Simulation summary

- bare TiN(100), bis(cyclopentadienyl)ruthenium adsorbed on a full inhibitor layer of aniline (bound by aniline → C6H6N* + ½ H2; 4.5 per nm²), 1.78 nm² cell: rev-vdW-DF2//r2SCAN+rVV10 (remark: not checked against measurements; its electronic state is in doubt) molecular adsorption energy (negative if bound) -0.48 eV
- amorphous SiO<sub>2</sub> with 4.1×10¹⁴ OH/cm², tricarbonyl(trimethylenemethane)ruthenium adsorbed on a full inhibitor layer of HCOOH (bound by HCOOH + OH* → CHO2* + H2O; 4.1 per nm²), less one molecule per cell,, 1.45 nm² surface unit cell: rev-vdW-DF2//r2SCAN+rVV10 (remark: not checked against measurements; one patch of a glass that a learned potential made; the slab has a lower form) molecular adsorption energy (negative if bound) -0.46 eV